Computed values

compound	space group	theory	remark	enthalpy of mixing ΔH_mix from the Cm end members InGa2N3 and InSc2N3 [meV/atom]
monoclinic In2ScGa3N6	Cm	rSCAN	doubtful: it includes the strain energy of another functional's geometry	23.28